DFT results

When an O vacancy near the interface of nitrided SiO2 on Si(001) (5.0 Å into the amorphous SiO2 from interface 1, total charge 0, reaction: Si-Si + H2 → Si-H + H-Si) is calculated with r2SCAN+rVV10 + transition-state theory with a kT/h prefactor (remark: one path at one site in one model; not checked against measurements), the log10 of the zero-point-corrected forward rate per second (at 125 °C) is -18.0, the log10 of the zero-point-corrected forward rate per second (at 400 °C) is -5.1, the log10 of the zero-point-corrected reverse rate per second (at 125 °C) is -13.3 and the log10 of the zero-point-corrected reverse rate per second (at 400 °C) is -2.4. When a Ge dangling bond (backed by three Si) near the interface of SiO2 on relaxed Si0.75Ge0.25(001) (0.5 Å into the Si0.75Ge0.25 from interface 2, total charge +1, reaction: Ge-H + H in a bond of the channel → bare Ge + H2) is calculated with HISS + transition-state theory with a kT/h prefactor (remark: one path at one site in one model; the reactants have a lower arrangement; the same calculation in HSE06 missed its lab check), the log10 of the zero-point-corrected forward rate per second (at 125 °C) is 0.7 and the log10 of the zero-point-corrected forward rate per second (at 400 °C) is 5.9. We ran HISS + transition-state theory with a kT/h prefactor on an O vacancy near the interface of SiO2 on the polar faces of 4H-SiC (3.1 Å into the amorphous SiO2 from interface 1, the Si face, (0001), of 4H-SiC against SiO2, total charge 0, reaction: Si-Si + H2 → Si-H + H-Si) (remark: one path at one site in one model; not checked against measurements) and found that its log10 of the zero-point-corrected forward rate per second (at 125 °C) is -10.9, its log10 of the zero-point-corrected forward rate per second (at 400 °C) is -1.0, its log10 of the zero-point-corrected reverse rate per second (at 125 °C) is -21.0 and its log10 of the zero-point-corrected reverse rate per second (at 400 °C) is -6.9. We ran HISS + transition-state theory with a kT/h prefactor on an O vacancy near the interface of amorphous SiO2 on amorphous InGaZnO4 (model 2) (0.4 Å into the amorphous SiO2 from interface 1, total charge +2, reaction: H in the O vacancy + H on a nearby anion → the vacancy + H2) (remark: one path at one site in one model; not checked against measurements) and found that its log10 of the zero-point-corrected forward rate per second (at 125 °C) is -9.7 and its log10 of the zero-point-corrected forward rate per second (at 400 °C) is -0.2.